## IrSi (space group Pnma, No. 62), MnP-type cell with c > a > b, [010] shear loading on (100), otherwise stress-free
GGA-PBEsol results
remark: not checked against measurements
shear strain (engineering) at peak stress: 21 %

## Ta (space group Im-3m, No. 229), (123)[-1-11] shear loading, all other σij = 0
RPBE results
remark: not checked against measurements; in r2SCAN an instability sets in before the peak
shear strain (engineering) at peak stress: 20 %